Computed values

compound  space group  system  theory  substitution energy E_sub [eV]
Y6PdCu5  Cmmm  Mn incorporated on the Cu sublattice (site 2 of 3), 1 in 15  r2SCAN  0.7